Relaxed structures from a DFT study of interstitial Ni at the In core of the 90° Shockley partial in InP (F-43m)

They can include metastable forms and reference structures, such as a clean host or a free molecule. Learned potentials proposed many of the starting structures, and made any amorphous part.

The host after the guest has left (288 In and 288 P atoms), relaxed in r2SCAN:
576
Lattice="20.4103 -20.5032 0.021 22.9027 20.5032 -0.0398 0 0 16.707" pbc="T T T"
In 25.891 -13.2 0.019
P 11.415 -10.662 0.02
P 25.869 -10.65 0.013
In 13.841 -9.793 0.022
In 21.088 -9.819 0.005
In 28.274 -9.819 0.029
P 28.3 -7.263 0.015
P 13.893 -7.224 0.033
In 16.334 -6.39 0.004
In 23.544 -6.395 -0.002
In 30.699 -6.431 0.026
P 30.778 -3.863 0.006
P 37.689 -3.927 -0.008
P 36.874 2.941 -0.014
P 7.929 2.985 0.003
P 22.071 2.994 -0.014
P 14.999 3.11 0.001
In 17.375 3.903 -0.009
P 10.251 6.443 0.031
P 17.44 6.447 0.007
P 24.598 6.425 -0.011
P 31.882 6.365 0.032
In 12.653 7.249 0.017
In 19.83 7.285 -0.006
In 27.018 7.272 -0.007
In 34.305 7.258 -0.012
P 12.645 9.792 0.01
P 19.84 9.837 0.001
P 27.052 9.832 -0.014
In 15.038 10.627 0.039
In 22.235 10.697 -0.015
In 29.471 10.691 -0.001
P 22.181 13.255 -0.024
P 29.439 13.253 -0.024
In 17.388 14.027 -0.007
In 24.585 14.11 -0.033
In 11.269 -2.899 0.083
In 31.865 3.787 0.104
In 10.29 3.895 0.056
P 15.003 13.177 0.088
In 33.181 -3.086 0.281
P 10.573 -0.431 0.3
P 33.926 -0.613 0.889
P 35.997 -0.627 1.73
P 15.652 -0.371 1.915
In 15.245 -2.907 2.04
P 30.043 -0.494 1.998
P 6.983 -0.429 2.008
P 22.988 -0.436 2.023
In 4.611 0.425 2.013
In 18.111 0.436 2.016
In 25.414 0.451 1.973
In 40.87 0.45 2.013
P 20.838 16.649 2.046
In 23.226 17.522 2.031
P 22.878 20.074 1.995
P 17.624 -17.505 2.079
In 20.036 -16.647 2.081
P 19.911 -14.091 2.09
P 27.075 -14.067 2.093
In 15.027 -13.261 2.102
In 22.318 -13.24 2.093
P 15.034 -10.683 2.113
P 22.282 -10.681 2.092
P 29.444 -10.686 2.114
In 31.85 -9.893 2.104
In 10.213 -9.757 2.112
In 17.463 -9.826 2.096
In 24.681 -9.816 2.102
P 31.839 -7.356 2.098
P 17.523 -7.262 2.096
P 24.716 -7.26 2.089
P 10.228 -7.173 2.093
In 19.947 -6.405 2.088
In 27.116 -6.418 2.096
In 12.669 -6.292 2.095
P 27.224 -3.859 2.073
P 5.197 -3.837 2.087
P 20.105 -3.848 2.08
P 12.739 -3.709 2.076
In 36.51 -3.139 2.093
In 22.528 -2.971 2.068
In 29.62 -3.037 2.09
In 7.609 -2.915 2.081
P 4.372 2.984 2.058
P 18.478 2.981 2.084
P 25.715 2.999 2.053
In 35.54 3.727 2.071
In 20.882 3.846 2.075
In 28.166 3.833 2.065
In 6.748 3.886 2.067
In 13.819 3.86 2.114
P 35.504 6.323 2.065
P 13.832 6.418 2.106
P 20.996 6.406 2.082
P 28.244 6.4 2.075
In 16.228 7.247 2.099
In 30.676 7.247 2.125
In 9.06 7.271 2.112
In 23.397 7.277 2.079
P 16.239 9.798 2.119
P 23.43 9.836 2.076
P 30.704 9.828 2.09
In 18.629 10.66 2.091
In 25.84 10.693 2.074
P 18.583 13.215 2.089
P 25.799 13.252 2.061
In 20.969 14.091 2.068
In 28.214 14.115 2.067
In 34.221 -6.538 2.221
P 33.03 2.888 2.242
P 11.43 3.04 2.156
P 34.162 -3.999 2.402
In 32.347 0.42 2.639
In 10.842 0.591 2.678
In 8.354 0.589 3.942
P 39.559 -0.434 4.02
In 28.83 0.433 4.036
In 37.08 0.432 3.974
P 16.431 -3.796 4.149
P 9.063 -3.626 4.149
P 3.534 -0.443 4.142
P 19.362 -0.43 4.08
P 26.445 -0.435 4.124
In 1.13 0.438 4.138
In 14.713 0.403 4.142
In 21.792 0.441 4.1
P 36.846 2.975 4.139
In 39.286 3.844 4.12
In 24.503 3.862 4.143
P 29.507 13.32 4.149
In 24.574 14.098 4.147
P 24.434 16.653 4.126
In 19.634 17.529 4.12
P 21.223 -17.515 4.172
In 23.625 -16.657 4.178
P 16.273 -14.1 4.182
P 23.503 -14.103 4.185
In 18.695 -13.242 4.176
In 25.898 -13.249 4.195
P 11.419 -10.674 4.193
P 18.674 -10.682 4.181
P 25.85 -10.696 4.189
In 28.247 -9.871 4.201
In 13.833 -9.761 4.194
In 21.089 -9.827 4.18
P 21.138 -7.268 4.175
P 28.246 -7.328 4.186
P 13.859 -7.177 4.206
In 30.658 -6.592 4.195
In 16.31 -6.359 4.167
In 23.543 -6.399 4.176
In 9.029 -6.231 4.178
P 30.639 -4.068 4.163
P 37.699 -3.901 4.195
P 23.686 -3.842 4.161
In 3.935 -2.985 4.165
In 18.898 -2.961 4.154
In 26.09 -2.982 4.159
P 14.92 2.976 4.218
P 22.087 2.992 4.151
P 29.356 2.953 4.177
P 7.871 3.107 4.183
In 17.309 3.833 4.181
In 10.263 3.94 4.22
P 17.406 6.393 4.186
P 24.615 6.424 4.158
P 31.878 6.356 4.237
P 10.253 6.483 4.214
In 34.308 7.243 4.16
In 12.65 7.29 4.177
In 19.8 7.252 4.17
In 27.034 7.286 4.16
P 12.638 9.83 4.183
P 19.826 9.809 4.174
P 27.079 9.855 4.158
In 15.047 10.615 4.212
In 22.22 10.681 4.165
In 29.501 10.739 4.17
P 22.172 13.239 4.156
In 17.39 14.046 4.182
In 11.642 -2.879 4.258
In 31.848 3.777 4.325
P 15.023 13.156 4.262
In 32.925 -3.123 4.482
P 12.316 -0.413 4.479
P 32.254 -0.633 5.116
P 30.179 -0.629 5.942
P 36.124 -0.497 6.124
P 7.237 -0.373 6.072
In 40.787 0.438 6.12
P 22.802 20.064 6.142
P 5.221 -3.815 6.244
P 20.098 -3.836 6.238
In 29.582 -3.122 6.235
In 22.522 -2.964 6.246
In 7.644 -2.911 6.205
P 15.911 -0.436 6.215
P 22.913 -0.421 6.227
In 4.787 0.436 6.182
In 18.287 0.427 6.217
In 25.332 0.464 6.23
P 4.392 2.982 6.246
P 25.683 3.007 6.245
In 20.903 3.855 6.241
In 28.123 3.858 6.237
P 35.556 6.41 6.25
In 23.407 7.279 6.246
P 23.437 9.839 6.25
In 25.848 10.697 6.245
P 25.811 13.26 6.233
In 20.968 14.096 6.24
In 28.227 14.128 6.23
P 20.825 16.653 6.213
In 23.214 17.52 6.209
P 17.591 -17.512 6.252
In 20.011 -16.654 6.254
P 19.897 -14.098 6.268
P 27.082 -14.054 6.301
In 15.071 -13.215 6.273
In 22.306 -13.246 6.271
P 22.274 -10.688 6.271
P 29.447 -10.671 6.298
P 15.051 -10.648 6.276
In 31.856 -9.884 6.305
In 10.216 -9.759 6.278
In 17.477 -9.802 6.266
In 24.674 -9.829 6.274
P 24.706 -7.275 6.266
P 31.843 -7.34 6.305
P 10.232 -7.172 6.269
P 17.522 -7.24 6.253
In 19.947 -6.394 6.257
In 27.108 -6.45 6.276
In 12.673 -6.292 6.33
P 27.191 -3.895 6.258
In 36.504 -3.046 6.268
In 15.282 -2.923 6.282
P 11.421 3.041 6.32
P 18.51 2.985 6.257
In 35.636 3.85 6.271
In 6.755 3.902 6.293
In 13.783 3.943 6.29
P 21.006 6.414 6.255
P 28.23 6.418 6.256
P 13.838 6.476 6.263
In 9.065 7.288 6.303
In 16.241 7.264 6.276
In 30.661 7.271 6.301
P 16.242 9.81 6.301
P 30.701 9.844 6.264
In 18.635 10.655 6.263
P 18.589 13.205 6.261
In 34.234 -6.53 6.367
P 12.754 -3.713 6.417
P 33.218 2.944 6.423
P 34.188 -3.984 6.479
In 33.844 0.468 6.81
In 12.054 0.599 6.87
In 14.545 0.598 8.135
P 3.527 -0.438 8.235
P 26.642 -0.429 8.234
In 29.128 0.44 8.179
In 37.356 0.408 8.163
P 21.213 -17.518 8.337
In 23.611 -16.655 8.346
P 21.135 -7.259 8.348
P 37.689 -3.927 8.345
P 8.849 -3.807 8.334
P 23.694 -3.834 8.333
In 3.961 -2.974 8.336
In 18.929 -2.981 8.34
In 26.1 -2.957 8.337
P 19.365 -0.447 8.337
P 39.742 -0.45 8.265
In 1.103 0.431 8.261
In 8.18 0.409 8.293
In 21.767 0.446 8.331
P 36.874 2.941 8.339
P 22.072 2.994 8.339
P 29.39 2.981 8.302
In 17.375 3.904 8.345
In 24.487 3.87 8.335
In 39.288 3.858 8.319
P 24.598 6.425 8.342
In 19.83 7.286 8.347
In 27.018 7.272 8.346
In 34.305 7.258 8.342
P 27.052 9.832 8.34
In 22.235 10.698 8.339
P 22.181 13.255 8.33
P 29.439 13.253 8.329
In 17.388 14.028 8.346
In 24.585 14.11 8.321
P 24.451 16.666 8.297
In 19.635 17.497 8.311
P 16.277 -14.086 8.365
P 23.507 -14.095 8.356
In 18.698 -13.233 8.359
In 25.891 -13.2 8.372
P 11.415 -10.662 8.373
P 18.672 -10.672 8.357
P 25.869 -10.65 8.367
In 13.841 -9.793 8.376
In 21.088 -9.819 8.358
In 28.274 -9.819 8.382
P 28.3 -7.263 8.368
P 13.893 -7.224 8.387
In 8.95 -6.361 8.355
In 16.334 -6.39 8.358
In 23.544 -6.395 8.352
In 30.699 -6.431 8.38
P 30.778 -3.863 8.359
P 16.484 -3.837 8.351
In 11.269 -2.898 8.437
P 7.928 2.985 8.357
P 15 3.111 8.355
In 10.289 3.896 8.411
P 10.251 6.443 8.385
P 17.44 6.447 8.361
P 31.882 6.365 8.386
In 12.653 7.249 8.37
P 12.645 9.792 8.363
P 19.84 9.837 8.354
In 15.038 10.627 8.393
In 29.471 10.691 8.353
P 15.003 13.177 8.442
In 31.865 3.787 8.457
In 33.18 -3.086 8.634
P 10.57 -0.431 8.654
P 33.926 -0.613 9.242
P 35.997 -0.627 10.084
P 15.655 -0.371 10.268
In 25.414 0.451 10.326
P 22.878 20.074 10.348
P 17.624 -17.505 10.433
In 20.035 -16.647 10.435
P 19.911 -14.091 10.443
P 27.074 -14.068 10.446
In 22.318 -13.24 10.447
P 22.282 -10.681 10.445
In 17.463 -9.826 10.45
P 17.523 -7.262 10.45
P 24.716 -7.26 10.442
P 10.228 -7.173 10.447
In 19.947 -6.405 10.441
In 27.116 -6.418 10.449
In 12.669 -6.292 10.449
P 27.224 -3.859 10.426
P 5.196 -3.837 10.441
P 20.105 -3.848 10.433
P 12.739 -3.709 10.429
In 36.51 -3.139 10.447
In 22.528 -2.971 10.421
In 29.62 -3.037 10.444
In 7.609 -2.915 10.434
In 15.245 -2.906 10.393
P 30.043 -0.494 10.352
P 6.982 -0.429 10.363
P 22.988 -0.436 10.376
In 4.61 0.425 10.367
In 18.112 0.436 10.369
In 40.87 0.45 10.366
P 4.371 2.983 10.412
P 18.479 2.981 10.438
P 25.715 2.999 10.407
In 35.54 3.727 10.425
In 20.882 3.846 10.429
In 28.166 3.833 10.418
In 6.747 3.885 10.421
P 35.504 6.323 10.418
P 20.997 6.406 10.436
P 28.244 6.4 10.428
In 23.397 7.277 10.432
P 23.43 9.836 10.43
P 30.704 9.828 10.443
In 18.629 10.66 10.445
In 25.84 10.693 10.428
P 18.583 13.215 10.443
P 25.799 13.252 10.414
In 20.969 14.091 10.421
In 28.214 14.115 10.42
P 20.839 16.649 10.399
In 23.226 17.523 10.385
In 15.027 -13.261 10.456
P 15.034 -10.683 10.466
P 29.444 -10.686 10.468
In 31.85 -9.893 10.458
In 10.213 -9.757 10.466
In 24.681 -9.816 10.456
P 31.839 -7.355 10.452
P 11.429 3.041 10.511
In 13.819 3.861 10.468
P 13.832 6.419 10.46
In 16.228 7.247 10.453
In 30.676 7.248 10.479
In 9.059 7.271 10.465
P 16.239 9.798 10.473
In 34.221 -6.538 10.575
P 33.03 2.888 10.596
P 34.162 -3.999 10.756
In 32.347 0.42 10.992
In 10.843 0.59 11.03
In 37.081 0.432 12.327
In 8.356 0.587 12.296
P 19.363 -0.43 12.433
P 39.56 -0.434 12.374
In 28.829 0.433 12.39
P 21.223 -17.515 12.526
In 23.624 -16.657 12.531
P 16.273 -14.1 12.535
P 23.503 -14.103 12.538
In 18.695 -13.242 12.53
In 25.898 -13.249 12.548
P 11.419 -10.674 12.546
P 18.674 -10.682 12.535
P 25.85 -10.696 12.542
In 13.833 -9.761 12.547
In 21.089 -9.827 12.534
P 21.138 -7.268 12.528
P 28.246 -7.328 12.539
In 30.658 -6.592 12.548
In 16.31 -6.359 12.521
In 23.543 -6.399 12.529
In 9.029 -6.23 12.531
P 30.639 -4.067 12.517
P 37.7 -3.901 12.549
P 16.431 -3.796 12.503
P 23.685 -3.842 12.515
P 9.063 -3.625 12.502
In 3.935 -2.985 12.519
In 18.898 -2.961 12.507
In 26.09 -2.981 12.513
P 3.533 -0.442 12.496
P 26.445 -0.434 12.478
In 1.13 0.438 12.491
In 14.716 0.403 12.494
In 21.792 0.441 12.454
P 22.087 2.992 12.504
P 29.356 2.953 12.531
P 36.846 2.975 12.493
P 7.871 3.105 12.536
In 17.309 3.833 12.534
In 39.286 3.844 12.473
In 24.503 3.862 12.496
P 17.406 6.393 12.54
P 24.615 6.424 12.512
In 34.308 7.243 12.514
In 12.65 7.29 12.531
In 19.801 7.252 12.524
In 27.034 7.286 12.513
P 12.638 9.83 12.537
P 19.826 9.809 12.528
P 27.079 9.855 12.512
In 22.22 10.681 12.518
In 29.5 10.739 12.523
P 22.172 13.239 12.509
P 29.507 13.32 12.503
In 17.39 14.046 12.536
In 24.574 14.098 12.5
P 24.434 16.653 12.479
In 19.634 17.529 12.474
In 28.247 -9.871 12.555
P 13.859 -7.177 12.56
In 11.642 -2.879 12.611
P 14.921 2.976 12.571
In 10.261 3.94 12.573
P 31.878 6.357 12.591
P 10.253 6.483 12.568
In 15.047 10.615 12.566
P 15.023 13.156 12.616
In 31.848 3.778 12.679
In 32.926 -3.123 12.835
P 12.319 -0.414 12.83
P 32.255 -0.632 13.469
P 30.179 -0.629 14.296
P 7.236 -0.373 14.426
P 36.126 -0.497 14.478
In 4.787 0.437 14.536
In 40.788 0.438 14.473
P 22.803 20.064 14.496
P 17.591 -17.512 14.606
In 20.011 -16.654 14.608
P 19.897 -14.098 14.621
In 15.071 -13.215 14.626
In 22.306 -13.246 14.624
P 22.274 -10.688 14.625
P 15.051 -10.648 14.63
In 10.216 -9.758 14.631
In 17.477 -9.802 14.619
In 24.674 -9.829 14.627
P 24.706 -7.275 14.619
P 10.232 -7.172 14.623
P 17.522 -7.24 14.607
In 19.947 -6.394 14.61
In 27.107 -6.449 14.629
P 27.191 -3.895 14.612
P 5.221 -3.815 14.598
P 20.098 -3.836 14.592
In 29.582 -3.122 14.588
In 22.522 -2.964 14.599
In 36.504 -3.046 14.621
In 7.644 -2.91 14.559
In 15.282 -2.922 14.635
P 15.912 -0.436 14.569
P 22.913 -0.421 14.581
In 18.287 0.428 14.57
In 25.332 0.464 14.583
P 4.392 2.982 14.599
P 18.51 2.985 14.61
P 25.683 3.007 14.599
In 35.637 3.85 14.624
In 6.755 3.901 14.646
In 13.783 3.943 14.643
In 20.903 3.856 14.595
In 28.123 3.858 14.591
P 21.006 6.414 14.609
P 28.23 6.418 14.61
P 35.556 6.41 14.603
P 13.838 6.476 14.617
In 16.241 7.264 14.63
In 23.407 7.279 14.599
P 23.437 9.839 14.603
P 30.701 9.844 14.618
In 18.635 10.655 14.617
In 25.848 10.697 14.598
P 18.589 13.205 14.615
P 25.811 13.26 14.586
In 20.968 14.096 14.594
In 28.227 14.128 14.584
P 20.825 16.653 14.567
In 23.214 17.52 14.563
P 27.082 -14.055 14.654
P 29.447 -10.671 14.651
In 31.855 -9.884 14.659
P 31.843 -7.34 14.659
In 34.234 -6.53 14.721
In 12.673 -6.292 14.683
P 11.421 3.041 14.672
In 9.064 7.288 14.657
In 30.661 7.271 14.654
P 16.242 9.81 14.654
P 34.188 -3.984 14.833
P 12.754 -3.713 14.77
P 33.218 2.944 14.777
In 33.846 0.468 15.163
In 12.054 0.598 15.219
In 29.127 0.44 16.533
In 37.357 0.408 16.516
In 14.543 0.597 16.487
P 3.527 -0.438 16.589
P 26.642 -0.429 16.588
P 39.742 -0.45 16.618
In 1.103 0.431 16.615
In 8.183 0.409 16.645
P 21.213 -17.518 16.69
In 23.611 -16.655 16.7
P 16.277 -14.086 16.718
P 23.507 -14.095 16.71
In 18.698 -13.233 16.712
P 18.672 -10.672 16.711
P 21.135 -7.259 16.702
In 8.95 -6.36 16.708
P 8.85 -3.806 16.688
P 16.484 -3.837 16.704
P 23.694 -3.834 16.686
In 3.961 -2.974 16.69
In 18.929 -2.981 16.693
In 26.1 -2.957 16.691
P 19.364 -0.447 16.691
In 21.767 0.446 16.685
P 29.39 2.981 16.656
In 24.487 3.87 16.689
In 39.289 3.858 16.672
P 24.451 16.666 16.65
In 19.635 17.497 16.664
